[HISS] Co₂Ir₃W, (110) thin film, approximately 8 Å thick, indexed in the ordered unit cell, with Ni on the outermost Co sites (remark: doubtful: the run may have ended in a false, metastable or unconverged electronic or spin state): work function = 4.82 eV
[HSE06] Y₈C₃N (R3̄m), neutral yttrium-site vacancy (next to 2 C and 1 N), vs. pure elements, 24 atoms/cell (remark: doubtful: it includes the strain energy of another functional's geometry): formation energy = 3.46 eV
[r²SCAN] Ni₂Nb (Fd3̄m), niobium-site titanium, 1 in every 8 substituted (remark: doubtful): net spin moment of the cell = 11.25 μB, largest spin moment on one atom = 0.697 μB
[r2SCAN+SOC] Ga₅Cu₂Ba(010) surface (Immm), 10.6 Å thick: work function = 3.98 eV
[vdW-DF-cx] Sn₃Ag₂GeTe₆ (P1̄): density of states within about 0.4 eV of the Fermi level = 0.360 states/eV per atom
[HSE06] D022 NbPd3 (I4/mmm), Hf substituting for Pd (site 1 of 2), 1 in 27: substitution energy = 0.76 eV
[PBEsol+DMFT] PtCo₂Ir(112̄0) surface (R3̄m), 5.3 Å thick: theoretical band gap = 0.00 eV
[r²SCAN] Y₂TeS (R3m), tellurium-site phosphorus, 1 in every 13 substituted (remark: doubtful: the average over energy may be far from the value at the Fermi level itself, and can even change the other way): density of states within about 0.4 eV of the Fermi level = 0.217 states/eV per atom
[r²SCAN] Rh₂CrSb (I4/mmm): density of states within about 0.4 eV of the Fermi level = 0.513 states/eV per atom, largest spin moment on one atom = 3.490 μB
[r2SCAN+SOC] Sn₇GeSi₆ (R3m): density of states within about 0.4 eV of the Fermi level = 0.134 states/eV per atom
[SOGGA] MnV₂Br₆ (C2/m), 2D sheet, 2L (remark: not the ground state; doubtful: the gap is so narrow that the bands may be inverted): hole mass (harmonic mean over directions) = 4.095 m_e
[HSE06] PdCoRh₂Sc₄(101̄0) surface (R3̄m), 5.2 Å thick (remark: doubtful: it includes the strain energy of another functional's geometry): surface energy = 1.75 J/m²
[r2SCAN+rVV10+SOC] CdPSe₂S, selenium-site antimony in a sheet, 1 in every 12 substituted (remark: doubtful: it includes the strain energy of another functional's geometry): substitution energy = 1.78 eV
[PBEsol+U+D3(BJ)] hexagonal LiO, lithium-site copper (site 2 of 2), Cu doping level: 25%: net spin moment of the cell = 1.992 μB, largest spin moment on one atom = 0.672 μB
[GGA-PBEsol] InGeS₃, sulfur-site tellurium in a sheet, Te doping level: 16.7% (remark: doubtful): electron affinity = 4.63 eV
[HSE06+D3(BJ)] β-TeI: electron effective mass = 0.32 electron masses
[vdW-DF3-opt1] Sc₃SbSe₂ (C2/c) (remark: doubtful: it includes the strain energy of another functional's geometry): formation energy = -1.46 eV per atom
[vdW-DF3-opt1] Al₄Cu₃Ir₄Mo(100) surface (C2), 8.1 Å thick: density of states within about 0.2 eV of the Fermi level = 0.560 states/eV per atom
[r²SCAN] InGaSb2 (C222), Cd substituting for In, 1 in 8: substitution energy = 0.08 eV
[HSE06] Sn3GeSe4 (Pm), Bi substituting for Se (site 1 of 4), 1 in 16 (remark: doubtful: it includes the strain energy of another functional's geometry): substitution energy = 1.82 eV
[GGA-PBEsol] Al₂Ti₆O, (0001) thin film, approximately 9 Å thick, indexed in the ordered unit cell, with Hf on the outermost Ti sites: density of states within about 0.2 eV of the Fermi level = 1.105 states/eV per atom
[GGA-PBEsol] USiS (P4/nmm), (100) surface, 9.3 Å film: density of states within about 0.2 eV of the Fermi level = 1.847 states/eV per atom, spin polarisation near the Fermi level = 62.64 %, largest spin moment on one atom = 1.784 μB
[r²SCAN] Ba2SrTaO6 (P21/c), K substituting for Sr, 1 in 4: lattice constant a = 6.160 Å, lattice constant b = 6.186 Å, lattice constant c = 10.61 Å, mean distance from the doped site to its 6 nearest neighbours = 2.561 Å, change in volume per atom = 1.011 %
[BLYP] zircon-type CrYO₄: magnetic moment = 0.17 μB per atom